Relaxed structures from a DFT study of CoAl (Pm-3m); under a constant hydrostatic pressure of 8 GPa, in tension along [111]

They can include metastable forms, forms that only their symmetry keeps from distorting, and reference structures, such as a clean host or a free molecule. Many lattices were held, and may come from another functional.

The crystal (CoAl), relaxed in r2SCAN with its tensile strain held at 1% and its other strains free, under a hydrostatic pressure of 8 GPa:
{"group": "R-3m", "cell": {"a": 3.932, "c": 4.872}, "sites": [["Al", "3b", 0, 0, 0.5], ["Co", "3a", 0, 0, 0]]}

The crystal (CoAl), relaxed in r2SCAN with its tensile strain held at 2.5% and its other strains free, under a hydrostatic pressure of 8 GPa:
{"group": "R-3m", "cell": {"a": 3.92, "c": 4.945}, "sites": [["Al", "3b", 0, 0, 0.5], ["Co", "3a", 0, 0, 0]]}

The crystal (CoAl), relaxed in r2SCAN with its tensile strain held at 5% and its other strains free, under a hydrostatic pressure of 8 GPa:
{"group": "R-3m", "cell": {"a": 3.903, "c": 5.065}, "sites": [["Al", "3b", 0, 0, 0.5], ["Co", "3a", 0, 0, 0]]}

The crystal (CoAl), relaxed in r2SCAN with its tensile strain held at 7.5% and its other strains free, under a hydrostatic pressure of 8 GPa:
{"group": "R-3m", "cell": {"a": 3.884, "c": 5.186}, "sites": [["Al", "3b", 0, 0, 0.5], ["Co", "3a", 0, 0, 0]]}

The crystal (CoAl), relaxed in r2SCAN with its tensile strain held at 10% and its other strains free, under a hydrostatic pressure of 8 GPa:
{"group": "R-3m", "cell": {"a": 3.865, "c": 5.307}, "sites": [["Al", "3b", 0, 0, 0.5], ["Co", "3a", 0, 0, 0]]}

The crystal (CoAl), relaxed in r2SCAN with its tensile strain held at 12.5% and its other strains free, under a hydrostatic pressure of 8 GPa:
{"group": "R-3m", "cell": {"a": 3.846, "c": 5.427}, "sites": [["Al", "3b", 0, 0, 0.5], ["Co", "3a", 0, 0, 0]]}

The crystal (CoAl), relaxed in r2SCAN with its tensile strain held at 15% and its other strains free, under a hydrostatic pressure of 8 GPa:
{"group": "R-3m", "cell": {"a": 3.828, "c": 5.548}, "sites": [["Al", "3b", 0, 0, 0.5], ["Co", "3a", 0, 0, 0]]}

The crystal (CoAl), relaxed in r2SCAN with its tensile strain held at 17.5% and its other strains free, under a hydrostatic pressure of 8 GPa:
{"group": "R-3m", "cell": {"a": 3.809, "c": 5.668}, "sites": [["Al", "3b", 0, 0, 0.5], ["Co", "3a", 0, 0, 0]]}

The crystal (CoAl), relaxed in r2SCAN with its tensile strain held at 20% and its other strains free, under a hydrostatic pressure of 8 GPa:
{"group": "R-3m", "cell": {"a": 3.79, "c": 5.789}, "sites": [["Al", "3b", 0, 0, 0.5], ["Co", "3a", 0, 0, 0]]}

The crystal (CoAl), relaxed in r2SCAN with its tensile strain held at 22.5% and its other strains free, under a hydrostatic pressure of 8 GPa:
{"group": "R-3m", "cell": {"a": 3.771, "c": 5.91}, "sites": [["Al", "3b", 0, 0, 0.5], ["Co", "3a", 0, 0, 0]]}

The crystal (CoAl), relaxed in r2SCAN with its tensile strain held at 25% and its other strains free, under a hydrostatic pressure of 8 GPa:
{"group": "R-3m", "cell": {"a": 3.752, "c": 6.03}, "sites": [["Al", "3b", 0, 0, 0.5], ["Co", "3a", 0, 0, 0]]}

The crystal (CoAl), relaxed in r2SCAN with its tensile strain held at 30% and its other strains free, under a hydrostatic pressure of 8 GPa:
{"group": "R-3m", "cell": {"a": 3.715, "c": 6.272}, "sites": [["Al", "3b", 0, 0, 0.5], ["Co", "3a", 0, 0, 0]]}

The crystal (CoAl), relaxed in r2SCAN with its tensile strain held at 32.5% and its other strains free, under a hydrostatic pressure of 8 GPa:
{"group": "R-3m", "cell": {"a": 3.694, "c": 6.392}, "sites": [["Al", "3b", 0, 0, 0.5], ["Co", "3a", 0, 0, 0]]}

The crystal (CoAl), relaxed in r2SCAN with its tensile strain held at 27.5% and its other strains free, under a hydrostatic pressure of 8 GPa:
{"group": "R-3m", "cell": {"a": 3.734, "c": 6.151}, "sites": [["Al", "3b", 0, 0, 0.5], ["Co", "3a", 0, 0, 0]]}

The crystal (CoAl), relaxed in PBEsol with its tensile strain held at 1% and its other strains free, under a hydrostatic pressure of 8 GPa:
{"group": "R-3m", "cell": {"a": 3.936, "c": 4.878}, "sites": [["Al", "3b", 0, 0, 0.5], ["Co", "3a", 0, 0, 0]]}

The crystal (CoAl), relaxed in PBEsol with its tensile strain held at 2.5% and its other strains free, under a hydrostatic pressure of 8 GPa:
{"group": "R-3m", "cell": {"a": 3.924, "c": 4.95}, "sites": [["Al", "3b", 0, 0, 0.5], ["Co", "3a", 0, 0, 0]]}

The crystal (CoAl), relaxed in PBEsol with its tensile strain held at 5% and its other strains free, under a hydrostatic pressure of 8 GPa:
{"group": "R-3m", "cell": {"a": 3.904, "c": 5.071}, "sites": [["Al", "3b", 0, 0, 0.5], ["Co", "3a", 0, 0, 0]]}

The crystal (CoAl), relaxed in PBEsol with its tensile strain held at 7.5% and its other strains free, under a hydrostatic pressure of 8 GPa:
{"group": "R-3m", "cell": {"a": 3.885, "c": 5.192}, "sites": [["Al", "3b", 0, 0, 0.5], ["Co", "3a", 0, 0, 0]]}

The crystal (CoAl), relaxed in PBEsol with its tensile strain held at 10% and its other strains free, under a hydrostatic pressure of 8 GPa:
{"group": "R-3m", "cell": {"a": 3.865, "c": 5.312}, "sites": [["Al", "3b", 0, 0, 0.5], ["Co", "3a", 0, 0, 0]]}

The crystal (CoAl), relaxed in PBEsol with its tensile strain held at 12.5% and its other strains free, under a hydrostatic pressure of 8 GPa:
{"group": "R-3m", "cell": {"a": 3.846, "c": 5.433}, "sites": [["Al", "3b", 0, 0, 0.5], ["Co", "3a", 0, 0, 0]]}

The crystal (CoAl), relaxed in PBEsol with its tensile strain held at 15% and its other strains free, under a hydrostatic pressure of 8 GPa:
{"group": "R-3m", "cell": {"a": 3.826, "c": 5.554}, "sites": [["Al", "3b", 0, 0, 0.5], ["Co", "3a", 0, 0, 0]]}

The crystal (CoAl), relaxed in PBEsol with its tensile strain held at 17.5% and its other strains free, under a hydrostatic pressure of 8 GPa:
{"group": "R-3m", "cell": {"a": 3.806, "c": 5.675}, "sites": [["Al", "3b", 0, 0, 0.5], ["Co", "3a", 0, 0, 0]]}

The crystal (CoAl), relaxed in PBEsol with its tensile strain held at 20% and its other strains free, under a hydrostatic pressure of 8 GPa:
{"group": "R-3m", "cell": {"a": 3.786, "c": 5.795}, "sites": [["Al", "3b", 0, 0, 0.5], ["Co", "3a", 0, 0, 0]]}

The crystal (CoAl), relaxed in PBEsol with its tensile strain held at 22.5% and its other strains free, under a hydrostatic pressure of 8 GPa:
{"group": "R-3m", "cell": {"a": 3.767, "c": 5.916}, "sites": [["Al", "3b", 0, 0, 0.5], ["Co", "3a", 0, 0, 0]]}

The crystal (CoAl), relaxed in PBEsol with its tensile strain held at 27.5% and its other strains free, under a hydrostatic pressure of 8 GPa:
{"group": "R-3m", "cell": {"a": 3.729, "c": 6.158}, "sites": [["Al", "3b", 0, 0, 0.5], ["Co", "3a", 0, 0, 0]]}

The crystal (CoAl), relaxed in PBEsol with its tensile strain held at 30% and its other strains free, under a hydrostatic pressure of 8 GPa:
{"group": "R-3m", "cell": {"a": 3.708, "c": 6.278}, "sites": [["Al", "3b", 0, 0, 0.5], ["Co", "3a", 0, 0, 0]]}

The crystal (CoAl), relaxed in PBEsol with its tensile strain held at 32.5% and its other strains free, under a hydrostatic pressure of 8 GPa:
{"group": "R-3m", "cell": {"a": 3.687, "c": 6.399}, "sites": [["Al", "3b", 0, 0, 0.5], ["Co", "3a", 0, 0, 0]]}

The crystal (CoAl), relaxed in PBEsol with its tensile strain held at 25% and its other strains free, under a hydrostatic pressure of 8 GPa:
{"group": "R-3m", "cell": {"a": 3.748, "c": 6.037}, "sites": [["Al", "3b", 0, 0, 0.5], ["Co", "3a", 0, 0, 0]]}

The crystal (CoAl), relaxed in RPBE with its tensile strain held at 1% and its other strains free, under a hydrostatic pressure of 8 GPa:
{"group": "R-3m", "cell": {"a": 3.997, "c": 4.954}, "sites": [["Al", "3b", 0, 0, 0.5], ["Co", "3a", 0, 0, 0]]}

The crystal (CoAl), relaxed in RPBE with its tensile strain held at 2.5% and its other strains free, under a hydrostatic pressure of 8 GPa:
{"group": "R-3m", "cell": {"a": 3.986, "c": 5.028}, "sites": [["Al", "3b", 0, 0, 0.5], ["Co", "3a", 0, 0, 0]]}

The crystal (CoAl), relaxed in RPBE with its tensile strain held at 5% and its other strains free, under a hydrostatic pressure of 8 GPa:
{"group": "R-3m", "cell": {"a": 3.965, "c": 5.151}, "sites": [["Al", "3b", 0, 0, 0.5], ["Co", "3a", 0, 0, 0]]}

The crystal (CoAl), relaxed in RPBE with its tensile strain held at 7.5% and its other strains free, under a hydrostatic pressure of 8 GPa:
{"group": "R-3m", "cell": {"a": 3.947, "c": 5.273}, "sites": [["Al", "3b", 0, 0, 0.5], ["Co", "3a", 0, 0, 0]]}

The crystal (CoAl), relaxed in RPBE with its tensile strain held at 10% and its other strains free, under a hydrostatic pressure of 8 GPa:
{"group": "R-3m", "cell": {"a": 3.926, "c": 5.396}, "sites": [["Al", "3b", 0, 0, 0.5], ["Co", "3a", 0, 0, 0]]}

The crystal (CoAl), relaxed in RPBE with its tensile strain held at 12.5% and its other strains free, under a hydrostatic pressure of 8 GPa:
{"group": "R-3m", "cell": {"a": 3.908, "c": 5.518}, "sites": [["Al", "3b", 0, 0, 0.5], ["Co", "3a", 0, 0, 0]]}

The crystal (CoAl), relaxed in RPBE with its tensile strain held at 15% and its other strains free, under a hydrostatic pressure of 8 GPa:
{"group": "R-3m", "cell": {"a": 3.887, "c": 5.641}, "sites": [["Al", "3b", 0, 0, 0.5], ["Co", "3a", 0, 0, 0]]}

The crystal (CoAl), relaxed in RPBE with its tensile strain held at 17.5% and its other strains free, under a hydrostatic pressure of 8 GPa:
{"group": "R-3m", "cell": {"a": 3.868, "c": 5.764}, "sites": [["Al", "3b", 0, 0, 0.5], ["Co", "3a", 0, 0, 0]]}

The crystal (CoAl), relaxed in RPBE with its tensile strain held at 20% and its other strains free, under a hydrostatic pressure of 8 GPa:
{"group": "R-3m", "cell": {"a": 3.848, "c": 5.886}, "sites": [["Al", "3b", 0, 0, 0.5], ["Co", "3a", 0, 0, 0]]}

The crystal (CoAl), relaxed in RPBE with its tensile strain held at 22.5% and its other strains free, under a hydrostatic pressure of 8 GPa:
{"group": "R-3m", "cell": {"a": 3.829, "c": 6.009}, "sites": [["Al", "3b", 0, 0, 0.5], ["Co", "3a", 0, 0, 0]]}

The crystal (CoAl), relaxed in RPBE with its tensile strain held at 27.5% and its other strains free, under a hydrostatic pressure of 8 GPa:
{"group": "R-3m", "cell": {"a": 3.79, "c": 6.254}, "sites": [["Al", "3b", 0, 0, 0.5], ["Co", "3a", 0, 0, 0]]}

The crystal (CoAl), relaxed in RPBE with its tensile strain held at 30% and its other strains free, under a hydrostatic pressure of 8 GPa:
{"group": "R-3m", "cell": {"a": 3.77, "c": 6.377}, "sites": [["Al", "3b", 0, 0, 0.5], ["Co", "3a", 0, 0, 0]]}

The crystal (CoAl), relaxed in RPBE with its tensile strain held at 32.5% and its other strains free, under a hydrostatic pressure of 8 GPa:
{"group": "R-3m", "cell": {"a": 3.749, "c": 6.5}, "sites": [["Al", "3b", 0, 0, 0.5], ["Co", "3a", 0, 0, 0]]}

The crystal (CoAl), relaxed in RPBE with its tensile strain held at 25% and its other strains free, under a hydrostatic pressure of 8 GPa:
{"group": "R-3m", "cell": {"a": 3.81, "c": 6.132}, "sites": [["Al", "3b", 0, 0, 0.5], ["Co", "3a", 0, 0, 0]]}
